Calculated properties

nitrided SiO2 layer on the basal faces of 4H-SiC, C atom (bonded to 1 O at 1.43 Å and 3 Si at 1.90 to 1.95 Å; 3.0 Å from the defect's centre; 0.8 Å into the 4H-SiC from the interface at the C face (000-1) of 4H-SiC) at interstitial H (charge +1; at the interface at the C face (000-1) of 4H-SiC) in a stack / HSE06 ΔSCF (remark: atoms' shifts narrowly missed their lab check; one small model of the interface) / C 1s core-level shift relative to the mean binding energy inside defect-free 4H-SiC: 2.85 eV
short-circuited Ti(0001)/wurtzite ZnO(0001)/Ti(0001) capacitor, thickness 8 cation planes, hcp Ti electrodes strained to the film's lattice, monodomain / r²SCAN+rVV10 (remark: not checked against measurements; an electrode reconstructed; an interface reacted; carriers spilled into the film in r2SCAN+rVV10, so barriers and fields reflect a pinned band edge, not the interface) / out-of-plane zero-field polarization of the structure at the film center, relative to the layered hexagonal phase: 87.1 μC cm⁻² / D (mid-film): 88.8 μC cm⁻²
hydroxylated α-cristobalite SiO2(101) (single silanols, 4.9 OH/nm²), band of the rock of CH3 bonded to Si (mixed with the symmetric Si-C stretch of CH3 bonded to Si; Si-O stretch of O bonded to C and Si; the 2nd highest in wavenumber of 3 such; 2 modes per cell) at the reacting site after the step O-H* + SiMe3(OMe) → O-SiMe2(OMe)* + CH4, supercell cross-section 1.6 nm² / PBEsol (remark: such values missed their lab check in r2SCAN+rVV10; the product may have lower forms) / harmonic band position averaged over modes with intensities as weights: 707 cm^-1
the gas-phase protolysis Ti(N(CH3)2)2Cl2 + HI → Ti(N(CH3)2)Cl2I + HN(CH3)2 / PBE0-D3(BJ)//ωB97X-D3(BJ) (remark: the same calculation in ωB97M-V missed its lab check on activation energies) / enthalpy of the singlet transition state relative to the separated reactants at 298 K: -26.4 kJ/mol
germanium interstitial in amorphous La2O3, +3 charge state, Fermi level at the middle of the gap, averaged over supercells using the most stable site in each / r2SCAN (remark: not checked against measurements; a learned potential made the glass; an electronic state is unsure; the glass settled further in some cells) / formation energy in the Ge-rich limit (bulk Ge reference): 0.67 eV / solution energy relative to a free Ge atom: -3.21 eV
bond-breaking step HCOOH* → HCO* + OH* on Rh(111) with a pre-adsorbed (EtCp) layer of 1.9 nm⁻², cell cross-section 1.57 nm^2 / harmonic transition-state theory on rev-vdW-DF2 (remark: this method missed its lab check on clean surfaces' barriers; any barrier to entering the layer is left out) / base-10 logarithm of the reaction probability per incident gas molecule at 300 °C, if not blocked by the layer: -2.2
ordered Hf0.5Zr0.5O2 (Pc), defect pair of an Al substitutional on Hf and an Al substitutional on Zr, polar orthorhombic phase, Hf and Zr in alternate (001) planes, charge -1, spin 1/2, about C1 symmetry, nucleus: Al with 6 O at 1.85 to 1.99 Å, part of the defect, 1.99 Å from the atom with the most spin / r²SCAN on HSE06 geometries (remark: this charge is never the stable one) / ²⁷Al nuclear quadrupole coupling constant (NQCC): -5.36 MHz / Voronoi spin population of the atom: -0.009 electrons
bare Cu(110) substrate, ordered monolayer of the thiol C6H6S (R-SH → RS* + ½ H2, R = phenyl), 3.72 molecules per square nanometre, with 1 in the computational cell / BEEF-vdW on rev-vdW-DF2 geometries (remark: not checked against measurements; without the metal adatoms that real thiolates bind; a thicker slab binds a little more weakly) / monolayer formation energy per molecule from the uncoated substrate and the vapor (negative values favorable): -1.25 eV
rutile SnO2 (P42/mnm), Co on Sn's site, net spin 3 μB at charge 0 and 4 μB at charge -1, in a metastable form at charge 0 / HISS (remark: such values missed their lab check) / PL band width W(0 K) for electron capture by the 0 state: 0.61 eV
a-InZnO (In:Zn = 1:5), In atom (bonded to 5 O; 3.41 Å from the defect) at interstitial H (charge -1; as a hydroxyl; nearest metals Zn at 2.0 Å, Zn at 2.3 Å, Zn at 2.5 Å, Zn at 2.5 Å and Zn at 2.8 Å) / HSE06 on r²SCAN geometries (remark: such values missed their lab check, which had only other elements; a learned potential made the glass; it may ionize in a larger cell; metals trap two of the electrons, and in HSE06 such forms are almost never as stable as charge +1) / C_Q(¹¹⁵In): -134 MHz
NH* + O* → OH* + N* on the aluminum-terminated (10-11) surface of Ni2Al3 / harmonic transition-state theory on optB88-vdW//rev-vdW-DF2 (remark: the same calculation in rev-vdW-DF2 missed its lab check on barriers; a much lower path may exist) / log₁₀(k_1/s⁻¹), forward step, per site with θ = 1 for each adsorbed reactant, T = 200 °C: -6.0 / log₁₀(k_1/s⁻¹), forward step, per site with θ = 1 for each adsorbed reactant, T = 300 °C: -2.7 / log₁₀(k_1/s⁻¹), forward step, per site with θ = 1 for each adsorbed reactant, T = 400 °C: -0.4 / log10(k_rev/s⁻¹) at 300 °C, per site at unit coverages: 0.0
wurtzite AlN (P63mc), defect pair of a Mg substitutional on Al and a Ti substitutional on Al, charge -1, spin 1/2, about Cs symmetry, nucleus: Al with 4 N at 1.85 to 1.90 Å, 3.18 Å from the atom with the most spin, mean of 2 alike / DD-PBE0 on HSE06 geometries (remark: the isotropic part lacks core polarization) / isotropic component of the aluminum-27 hyperfine interaction: 11.6 MHz / b(²⁷Al) = (A_∥ − A_iso)/2: 0.96 MHz
elementary step CH2CHC* + * → CHCHC* + H* on Mo5Si3(110) with Si termination / harmonic transition-state theory on optB88-vdW//rev-vdW-DF2 (remark: the same calculation in rev-vdW-DF2 missed its lab check on barriers) / decadic logarithm of the forward rate coefficient in s⁻¹ at 200 °C: -0.8 / decadic logarithm of the forward rate coefficient in s⁻¹ at 300 °C: 1.7 / decadic logarithm of the forward rate coefficient in s⁻¹ at 400 °C: 3.4 / log10(k_rev/s⁻¹) at 300 °C, per site at unit coverages: 2.9
atomic N adsorbed on fluorinated α-Al2O3(1-102), with 8.2 terminal F and 8.2 bridging F per nm², coverage of 0.82 × 10¹⁴ cm⁻² / rev-vdW-DF2//r²SCAN+rVV10 (remark: not checked against measurements; the surface is metastable, as it has a lower form) / E_ads (negative for stable adsorption): -0.08 eV / ΔE_ads relative to ½ N2(g): 5.07 eV
gaseous SiCl3(OtBu), name: (tert-butoxy)trichlorosilane / binary-encounter-Bethe (BEB) theory on G0W0 levels//ωB97X-D3(BJ) (remark: not checked against measurements) / total electron ionization cross section at 12 eV: 0.139 Å² / total electron ionization cross section at 15 eV: 2.43 Å² / total electron ionization cross section at 20 eV: 8.29 Å² / total electron ionization cross section at 30 eV: 16.8 Å² / total electron ionization cross section at 50 eV: 23.8 Å² / total electron ionization cross section at 70 eV: 25.2 Å²
AlF3, primary F recoil, 176-atom α-AlF3 supercell at 0 K, 2-fold Al-coordinated recoil atom, direction ≈ [10-10] + 3°, 49° to the nearest bond, b = 0.3 Å for the F atom 5.0 Å ahead / r²SCAN molecular dynamics / maximum PKA displacement at a recoil energy of 29.7 eV: 4.50 angstrom
unpassivated Si(100) with a p(2×2) buckled-dimer reconstruction, reaction ZrCp(NMe2)3 → Zr(C5H5)(NMe2)2* + NMe2* (dissociative adsorption), slab area 1.18 nm² per cell / r²SCAN+rVV10 / Δμ (outward, per cell), adsorbed products minus pre-step surface: 0.94 e Å
amorphous In-Zn oxide (In:Zn = 1:2), O atom (bonded to 1 In and 3 Zn; 3.32 Å from the defect) at an O vacancy with one H 2.6 Å away (charge -1; as H on metal; the missing O was bonded to 2 In and 1 Zn; the metals nearest to the vacant site are Zn at 1.7 Å, In at 1.7 Å, In at 1.9 Å, In at 3.2 Å and Zn at 3.7 Å) / LAK on r²SCAN geometries (remark: such values missed their lab check; a learned potential made the glass; metals trap two of the electrons, and in HSE06 such forms are almost never as stable as charge +1) / ¹⁷O QCC (C_Q): -2.72 MHz
non-crystalline In–Ga–Zn oxide with [In]:[Ga]:[Zn] = 1:1:2, In atom (with a share of the trapped electrons; neighbours O at 2.12, 2.18 and 2.50 Å; nearest metal Zn at 2.68 Å; 3.03 Å from the defect) at an O vacancy holding one H (charge -1; as H on metal; the missing O was bonded to 2 In and 2 Zn; nearest metals Zn at 1.9 Å, In at 2.1 Å, Zn at 2.7 Å, In at 3.0 Å and Ga at 3.2 Å) / r2SCAN (remark: such values missed their lab check, which had only other elements; a learned potential made the glass; metals trap two of the electrons, and in HSE06 such forms are almost never as stable as charge +1) / C_Q(¹¹⁵In): 413 MHz / η (EFG): 0.80
3C polytype of SiC (F-43m) with vanadium substituting for 3.12% of the carbon at a dopant density of 1.5×10²¹ cm⁻³, periodic doping, neutral charge state, lattice vectors held at pristine r2SCAN values, 3m symmetry at the dopant, SOC off / TASK on r²SCAN geometries (remark: not checked against measurements; the valence band edge is ill-defined) / calculated minority-spin in-gap impurity band centroid above the valence band edge: 0.95 eV / calculated lower edge of the minority-spin impurity band in the gap relative to the VBM: 0.75 eV / calculated energy above E_v of the top of the minority-spin impurity band in the band gap: 1.10 eV / occupancy of the minority-spin in-gap impurity band: 100 % / fraction of the minority-spin in-gap impurity band localized on V: 40 % / contribution from the neighbours of V to the impurity band in the band gap (minority spin): 26 %
ordered Ga0.125Al0.875N (Cm), vanadium substitutional on Ga, alloy with ordered site occupancies / r2SCAN / on-site magnetic moment of V in the -1 charge state, integrated over the PAW sphere: 2.35 Bohr magnetons
α-GaN, defect pair of a B substitutional on Ga and a Ca substitutional on Ga, charge 0, spin 1/2, about Cs symmetry, nucleus: Ga with 4 N at 1.88 to 1.96 Å, 1.96 Å from the atom with the most spin, mean of 2 alike / HSE06 (remark: the isotropic part lacks core polarization) / ⁶⁹Ga isotropic hyperfine coupling: -96.7 MHz / ⁶⁹Ga anisotropic hyperfine parameter b (A∥ = a + 2b): -0.90 MHz
reaction OH* → H* + O* on Ru/Si-terminated CsCl-type RuSi(110) precovered with 10.3 O per nm², cell cross-section 0.97 nm^2 / optB88-vdW//rev-vdW-DF2 (remark: the same calculation in rev-vdW-DF2 missed its lab check on clean surfaces' barriers; the surface itself rearranges; the layer rearranges into a lower form than its reference; the layer has a lower arrangement that the search missed; counts from the reactant's rearranged layer; may include a further rebuilding of the surface; the barrier may be too low, as DFT didn't follow the whole path) / forward barrier E_a,fwd, referenced to the adsorbed reactant: 1.17 eV
non-crystalline In–Ga–Zn oxide with [In]:[Ga]:[Zn] = 2:3:1, O atom (bonded to 2 In and 1 Zn; 2.80 Å from the defect) at interstitial H (charge -1; as H on metal; nearest metals Ga at 1.7 Å, Zn at 1.8 Å, Ga at 2.7 Å, Ga at 3.1 Å and In at 3.2 Å) / HSE06 on r²SCAN geometries (remark: such values missed their lab check; a learned potential made the glass; usually not the lowest form at this charge) / ¹⁷O QCC (C_Q): 6.81 MHz